crystal, symmetry, system, experimental value, method, remark, result
KMnCl3, Pm-3m, -, -, G0W0+BSE, "doubtful: the step to a band edge, which was taken from another method's bands, may not hold here", energy of the lowest bright exciton 5.581 eV
CCl2F2, Fdd2, at 1 GPa, -, HSE06+BSE, doubtful: the result may have an error that comes from the set-up or the analysis, energy of the lowest bright exciton 4.886 eV
face-centered cubic Ar, -, -, -, HSE06+BSE, -, energy of the lowest bright exciton 7.654 eV
trigonal AlSiO3, P-31m, "ε_[1-100] = -2%, uniaxial", -, HSE06+BSE, -, energy of the lowest bright exciton 5.724 eV; refractive index at 589 nm with excitons 1.848
orthorhombic C4H6O2, Fdd2, under an applied pressure of 2 GPa, -, HSE06+BSE, doubtful: the result may have an error that comes from the set-up or the analysis, energy of the lowest bright exciton 5.396 eV
nitronium nitrate (N2O5), -, under an applied pressure of 0.5 GPa, -, G0W0+BSE, -, energy of the lowest bright exciton 4.635 eV; refractive index at 589 nm with excitons 1.581
hexagonal Gd2O3, -, (10-10) plane strained biaxially by +1.5%, "unstrained Gd2O3 (Ia-3): refractive index = 1.96 (single crystal, median index)", HSE06+BSE, "doubtful: the k-points may have missed a band edge, or a crossing of bands", energy of the lowest bright exciton 5.274 eV; refractive index at 589 nm with excitons 2.091
rhombohedral Y6WO12, R-3, -, -, HSE06+BSE, doubtful: the result may have an error that comes from the set-up or the analysis, energy of the lowest bright exciton 4.011 eV